Calculated properties

1. Gd2SnO2I4 [I4/mmm]: r²SCAN+rVV10 net spin moment 0.00 μB/atom
2. ZrPtP [P-6m2]: DFT-r2SCAN net spin moment 0.00 μB/atom
3. ZnAl2SiP4 [Pc]: r²SCAN+rVV10 net spin moment 0.00 μB/atom
4. AgTaS2 [P-6m2]: DFT-r2SCAN net spin moment 0.00 μB/atom
5. Ra2CuSbF2 [P63/mmc]: DFT-PBEsol net spin moment 0.00 μB/atom
6. NaIO2F2 [Cmcm]: r²SCAN+rVV10 net spin moment 0.00 μB/atom
7. AgNbO3 [C2/m]: DFT-r2SCAN net spin moment 0.00 μB/atom
8. ScSnO(BO3) [Pnma]: r²SCAN+rVV10 net spin moment 0.00 μB/atom
9. lanarkite (Pb2O(SO4)): DFT-r2SCAN net spin moment 0.00 μB/atom
10. MnBi [P63/mmc]: DFT-PBE net spin moment 1.75 μB/atom; vs experiment: saturation moment per atom 1.98 μB (low-temperature phase)
11. Ba8Pt3As [P-3m1]: DFT-PBEsol net spin moment 0.00 μB/atom
12. ZnTlP [P63/mmc]: r²SCAN+rVV10 net spin moment 0.00 μB/atom
13. GaGeSbTe4 [I-4]: r²SCAN+rVV10 net spin moment 0.00 μB/atom
14. NaPa3O8 [I4/mmm]: r²SCAN+rVV10 net spin moment 0.00 μB/atom
15. ReCoB [Pnma]: DFT-PBEsol net spin moment 0.00 μB/atom
16. ReAlB [Cmcm]: r²SCAN+rVV10 net spin moment 0.00 μB/atom
17. Sr2ScPO2 [I4/mmm]: DFT-HSE06 net spin moment 0.00 μB/atom
18. Li2HgBr4 [Pmn21]: r²SCAN+rVV10 net spin moment 0.00 μB/atom
19. hexagonal Laves phase ZrAl2: DFT-r2SCAN net spin moment 0.00 μB/atom
20. Te2O3F2 [Pmn21]: r²SCAN+D4 net spin moment 0.00 μB/atom
21. Ca3Ag3Sb2P [P-62m]: DFT-r2SCAN net spin moment 0.00 μB/atom
22. Mg2SnS4 [I4/mmm]: DFT-r2SCAN net spin moment 0.00 μB/atom
23. Na3Li4Zn3Cl13 [P63]: DFT-PBEsol net spin moment 0.00 μB/atom
24. Cu2HgI4 [P-42m]: DFT-r2SCAN net spin moment 0.00 μB/atom
25. Zr3AlC [Cmcm]: DFT-r2SCAN net spin moment 0.00 μB/atom
26. LuHO [F-43m]: r²SCAN+rVV10 net spin moment 0.00 μB/atom
27. MgNiPdSn [F-43m]: DFT-r2SCAN net spin moment 0.00 μB/atom
28. Cs2TlBiCl6 [R-3]: r²SCAN+rVV10 net spin moment 0.00 μB/atom
29. AcIr3Al2 [P6/mmm]: DFT-r2SCAN net spin moment 0.00 μB/atom
30. Th2N2Se [P-3m1]: DFT-r2SCAN net spin moment 0.00 μB/atom
31. NaAlSeS [C2/c]: DFT-r2SCAN net spin moment 0.00 μB/atom
32. LiSn2As2 [R-3m]: DFT-r2SCAN net spin moment 0.00 μB/atom